DFT results

With DFT (r2SCAN), we obtain for Al$_{5}$Ba$_{6}$N (space group R$\bar{3}$c) an electrons per atom (filled shells, Ba 5p) of 6.0, a band centre from the Fermi level (filled shells, Ba 5p) of -14.09 eV, an electrons per atom (filled shells, Al 3p) of 2.7, a band centre from the Fermi level (filled shells, Al 3p) of -1.75 eV, an electrons per atom (filled shells, N 2p) of 4.7 and a band centre from the Fermi level (filled shells, N 2p) of -2.02 eV.